Compound & Symmetry & Case & Method & E_f [eV] \\
\hline
Mn6AlSi & P4/mmm & neutral Mn vacancy (VMn), Mn-rich limit & DFT-r2SCAN & 1.51 \\
orthorhombic YTiO3 & - & neutral O vacancy (VO), O-rich limit & DFT-r2SCAN & 6.54 \\
CaCdSb2 & Pnma & neutral Cd vacancy, Cd-rich & r2SCAN+rVV10 & 0.38 \\
ScTi4N5 & Immm & neutral N vacancy (VN), N-rich limit & DFT-r2SCAN & 3.05 \\
Ag2CuSbTe4 & I-42m & neutral Te vacancy (VTe), Te-rich limit & DFT-r2SCAN & 0.47 \\
Sc2ZrN3 & P-3m1 & neutral N vacancy, N-rich & DFT-r2SCAN & 4.20 \\
CaAgBi2 & P4/nmm & neutral Bi vacancy (VBi), Bi-rich limit & r2SCAN+rVV10 & 0.55 \\
rock-salt ZrC & Fm-3m & neutral C vacancy, C-rich & DFT-r2SCAN & 1.25 \\
Ba3SmIr2O9 & P6_3/mmc & neutral O vacancy (VO), O-rich limit & DFT-r2SCAN & 3.23 \\
α-Zr(SO4)2 & - & neutral Zr vacancy (VZr), Zr-rich limit & DFT-r2SCAN & 17.35 \\
Sc3ZrGe3 & R3c & neutral Sc vacancy (VSc), Sc-rich limit & DFT-r2SCAN & 2.49 \\
ErPtSn & P-62m & neutral Sn vacancy, Sn-rich & DFT-r2SCAN & 2.32 \\